W(OH)F$_{4}$ adsorbed on Si-terminated t-WSi$_{2}$(112)
functional: rev-vdW-DF2
remark: some starts fell apart, so it may be short-lived
shortest W-Si distance (adsorbate W, surface Si): 2.54 Å
shortest adsorbate-surface W-W bond length: 2.87 Å
shortest F-Si distance (adsorbate F, surface Si): 1.81 Å
shortest O-Si distance (adsorbate O, surface Si): 1.75 Å
longest tungsten-fluorine bond length in the adsorbate: 2.16 Å
internal W-O bond length of the adsorbate: 2.20 Å

WCl$_{6}$ adsorbed on the clean NiSi(010) surface, indexed in the Pnma setting with b shortest, coverage 0.89 per nm², intact
functional: r2SCAN+rVV10
remark: the thin slab distorts; the surface is metastable, as it has a lower form; at best metastable, as a reacted form is lower in r2SCAN+rVV10
shortest adsorbate–surface W–Si distance: 2.50 Å
shortest adsorbate–surface Cl–Ni distance: 2.29 Å
shortest adsorbate–surface Cl–Si distance: 2.19 Å
largest W-Cl bond length change upon adsorption: 0.392 Å